Calculated properties

Formula, System, Theory, Remark, Mean optical permittivity
tetragonal (P42/nmc) ZrO2 with Gd on 6.25% of the cation sites and compensating vacancies on 1.56% of the O sites, "stress-free, one quasi-random Zr30Gd2O63 cell", HSE06, not checked against measurements, 4.69
tetragonal (P42/nmc) ZrO2 with La on 6.25% of the cation sites and compensating vacancies on 1.56% of the O sites, "clamped to the polar phase's (001) plane at 0% biaxial strain, in its own lowest orientation, one quasi-random Zr30La2O63 cell", r2SCAN, not checked against measurements, 4.98